Simulation summary

Task: estimate the PBEsol on rescaled r²SCAN geometries result for a substrate-free layer, 0.51 nm thick, parallel to the (111) plane of cobalt monosilicide (CoSi) (P2_13) (8 atomic planes, top and bottom surfaces differ, upper one terminated by Co and cut 0.71 Å above the nearest underlying Si plane) (remark: a lower magnetic state may have been missed; functionals differ widely on its moments).
Answer: maximum atomic magnetic moment 0.51 μB, minimum local magnetic moment (negative if antiparallel to the largest) -0.17 μB and net magnetic moment per 16-atom cell (sum of atomic moments) 2.66 μB

Task: estimate the PBEsol on rescaled r²SCAN geometries result for a substrate-free layer, 0.66 nm thick, parallel to the (111) plane of rhodium (Rh) (Fm-3m) (slab of 3 atomic layers, ordered O adlayer (8 atoms/nm²) on the top surface) (remark: functionals differ widely on its moments).
Answer: maximum atomic magnetic moment 0.08 μB, minimum local magnetic moment (negative if antiparallel to the largest) 0.00 μB and net magnetic moment per 7-atom cell (sum of atomic moments) 0.20 μB

Task: estimate the r²SCAN on rescaled PBEsol geometries result for a free-standing 0.42 nm diameter [111] nanowire of CoAl (Pm-3m) (6 atoms per repeat, as Al3Co3).
Answer: maximum atomic magnetic moment 1.53 μB, minimum local magnetic moment (negative if antiparallel to the largest) -0.07 μB and net magnetic moment per 6-atom cell (sum of atomic moments) 4.37 μB

Task: estimate the r2SCAN result for cleavage through a sheet of Mg on Al sites in the (10-10) plane of AlN (P63mc) (wurtzite structure, 1.62 Mg per nm² or 1 per 4 primitive cells of the plane, neutral cell, cut between atomic planes 1.79 Å apart, with Al and N outermost on both sides).
Answer: largest site magnetic moment with the two halves pulled rigidly apart by 0.25 Å 0.39 μB, largest site magnetic moment with the two halves pulled rigidly apart by 0.45 Å 0.42 μB, largest site magnetic moment with the two halves pulled rigidly apart by 0.65 Å 0.45 μB, largest site magnetic moment with the two halves pulled rigidly apart by 0.9 Å 0.48 μB, largest site magnetic moment with the two halves pulled rigidly apart by 1.4 Å 0.52 μB and largest site magnetic moment with the two halves pulled rigidly apart by 2.2 Å 0.55 μB

Q: What does PBEsol on rescaled r²SCAN geometries give for a substrate-free layer, 0.62 nm thick, parallel to the (111) plane of copper (Cu) (Fm-3m) (slab of 3 atomic layers, ordered O adlayer (9 atoms/nm²) on the top surface) (remark: functionals differ widely on its moments)?
A: The maximum atomic magnetic moment is 0.00 μB.

Task: estimate the r2SCAN result for a free-standing 0.75 nm diameter [100] nanowire of Mo (Im-3m) (9 atoms per repeat) (remark: magnetic here, unlike the bulk, perhaps spuriously; functionals differ widely on its moments; another spin state competes).
Answer: maximum atomic magnetic moment 0.46 μB, minimum local magnetic moment (negative if antiparallel to the largest) -0.28 μB and net magnetic moment per 9-atom cell (sum of atomic moments) 0.89 μB

Task: estimate the RPBE on rescaled r²SCAN geometries result for a substrate-free layer, 1.17 nm thick, parallel to the (11-20) plane of tungsten carbide (WC) (P-6m2) (number of atomic layers N = 8) (remark: functionals differ widely on its moments).
Answer: maximum atomic magnetic moment 0.12 μB, minimum local magnetic moment (negative if antiparallel to the largest) -0.01 μB and net magnetic moment per 16-atom cell (sum of atomic moments) 0.20 μB

Q: What does PBEsol on rescaled r²SCAN geometries give for a substrate-free layer, 0.21 nm thick, parallel to the (110) plane of rhodium aluminide (RhAl) (Pm-3m) (number of atomic layers N = 1)?
A: The maximum atomic magnetic moment is 0.43 μB, the minimum local magnetic moment (negative if antiparallel to the largest) is -0.01 μB and the net magnetic moment per 2-atom cell (sum of atomic moments) is 0.42 μB.

Task: estimate the r2SCAN result for cleavage through a sheet of Al on Ru sites in the (0001) plane of Ru (P63/mmc) (3.95 Al per nm² or 1 per 4 primitive cells of the plane, neutral cell, cut between atomic planes 2.13 Å apart).
Answer: largest site magnetic moment with the two halves pulled rigidly apart by 0.45 Å 0.28 μB, largest site magnetic moment with the two halves pulled rigidly apart by 0.53 Å 0.33 μB, largest site magnetic moment with the two halves pulled rigidly apart by 0.65 Å 0.38 μB, largest site magnetic moment with the two halves pulled rigidly apart by 0.9 Å 0.42 μB, largest site magnetic moment with the two halves pulled rigidly apart by 1.4 Å 0.48 μB and largest site magnetic moment with the two halves pulled rigidly apart by 2.2 Å 0.55 μB

Task: estimate the PBEsol result for a suspended 0.86 nm diameter [10-10]-oriented nanowire of cobalt (Co) (P6_3/mmc) (24 atoms per period) (remark: a lower magnetic state may have been missed).
Answer: maximum atomic magnetic moment 1.86 μB, minimum local magnetic moment (negative if antiparallel to the largest) 1.58 μB and net magnetic moment per 24-atom cell (sum of atomic moments) 41.30 μB

Q: What does PBEsol on rescaled r²SCAN geometries give for a substrate-free layer, 1.02 nm thick, parallel to the (100) plane of ruthenium monosilicide (RuSi) (Pm-3m) (7 atomic planes thick, silicon outermost on each side) (remark: functionals differ widely on its moments)?
A: The maximum atomic magnetic moment is 0.00 μB.

Q: What does PBEsol on rescaled r²SCAN geometries give for a suspended 0.65 nm diameter [100]-oriented nanowire of titanium trialuminide (Al3Ti) (I4/mmm) (D022 structure, 8 atoms per repeat, as Al6Ti2)?
A: The maximum atomic magnetic moment is 0.77 μB, the minimum local magnetic moment (negative if antiparallel to the largest) is -0.01 μB and the net magnetic moment per 8-atom cell (sum of atomic moments) is 0.82 μB.